Simulation summary

In3AlN4 (space group Pmm2), Sn substituting for In (site 2 of 2), 1 in 12 by r²SCAN → lattice constant a 3.404 Å, lattice constant b 6.874 Å, lattice constant c 4.850 Å, mean distance from the doped site to its 4 nearest neighbours 2.092 Å, change in volume per atom 0.406 %
CdHg4Zn3Te8 (space group Cmm2) by r²SCAN → lattice constant a 9.021 Å, lattice constant b 9.023 Å, lattice constant c 12.86 Å
β-Y2Si2O7 (space group C2/m), Te substituting for Si, 1 in 6 by r²SCAN → lattice constant a 6.945 Å, lattice constant b 9.047 Å, lattice constant c 4.786 Å, mean distance from the doped site to its 4 nearest neighbours 1.955 Å, change in volume per atom 1.892 %
tetragonal Pd<sub>6</sub>AuAg (space group P4/mmm) by r²SCAN → lattice constant a 3.955 Å, lattice constant c 7.916 Å
SrPd2GeP (space group I4mm), Cd substituting for Pd, 1 in 10 by r²SCAN → lattice constant a 4.328 Å, lattice constant c 10.16 Å, mean distance from the doped site to its 4 nearest neighbours 2.664 Å, change in volume per atom 1.732 %
orthorhombic sodium copper trifluoride (space group Pnma) by HSE → lattice constant a 5.902 Å, lattice constant b 7.472 Å, lattice constant c 5.454 Å, density 3.963 g/cm³, mean distance to the nearest neighbour 1.984 Å, shortest distance between two atoms 1.881 Å
tetragonal Zr<sub>4</sub>CN<sub>3</sub> (space group P4/mmm) by r²SCAN → lattice constant a 3.265 Å, lattice constant c 9.238 Å, density 7.062 g/cm³, mean distance to the nearest neighbour 2.290 Å, shortest distance between two atoms 2.281 Å
rhombohedral Bi2Se3 (space group R-3m) by r²SCAN+rVV10 → lattice constant a 4.144 Å, lattice constant c 29.39 Å; vs lab value: a = 4.14 Å
orthorhombic Ta<sub>4</sub>Nb<sub>4</sub>Pb (space group Imm2) by r²SCAN (remark: doubtful: the cells may differ in a second way, such as a distortion that only some of them made, so their differences needn't come from the stated change) → lattice constant a 3.430 Å, lattice constant b 10.27 Å, lattice constant c 9.584 Å
PdNi4Cu3 (space group P2/c) by r²SCAN → lattice constant a 4.352 Å, lattice constant b 5.131 Å, lattice constant c 8.375 Å
TaMo3Se6Te2 (space group Cm) by r²SCAN+D3(BJ) → lattice constant a 27.11 Å, lattice constant b 3.398 Å, lattice constant c 5.884 Å, density 7.505 g/cm³, mean distance to the nearest neighbour 2.571 Å, β of the conventional cell 102.1 °
CoTeI, sheet by r²SCAN → lattice constant a 3.778 Å, lattice constant b 5.060 Å, height between the outermost atoms 5.882 Å